crystal, space group, case, method, density of states N(E) averaged over approximately EF ± 0.2 eV [states/eV per atom]
barium cadmium telluride BaCd3Te4, P4/mmm, cell parameters taken from BaCa3Te4, rev-vdW-DF2, 0.471